Simulation summary

According to DFT (LDA), a two-dimensional structure of 1T-tantalum(IV) sulfide (1 monolayer) has a formation energy of -1.16 eV per atom.
According to revPBE+D3, rhombohedral K$_{2}$SeBr$_{3}$Cl$_{3}$ (R$\bar{3}$m, no. 166) (remark: doubtful: it includes the strain energy of another functional's geometry) has a formation energy of -1.30 eV per atom.
According to MACE-MPA-0 (machine-learned potential), triclinic H$_{2}$Zn$_{4}$AsPO$_{10}$ (P1, no. 1) has a formation energy of -1.69 eV per atom.
According to DFT-PBE, a two-dimensional structure of Sc$_{3}$Sb$_{2}$AsSe$_{3}$Te$_{6}$ has a formation energy of -0.72 eV per atom.
According to DFT (LDA), orthorhombic Hf$_{2}$TiN$_{3}$ (Immm, no. 71) (remark: doubtful: it includes the strain energy of another functional's geometry) has a formation energy of -2.12 eV per atom.
At the DFT-PBE level, K2AgBi (Cmcm) shows a formation energy of -0.34 eV per atom.
At the DFT-PBE level, cubic Tl$_{4}$BrCl$_{3}$ (Pm$\bar{3}$m, no. 221) (remark: doubtful: it includes the strain energy of another functional's geometry) shows a formation energy of -1.00 eV per atom.
At the PET-MAD-S 1.6 (machine-learned potential) level, a sheet of WMoS3Se (Cm) (1 layer) (remark: doubtful: it includes the strain energy of another functional's geometry) shows a formation energy of -0.88 eV per atom.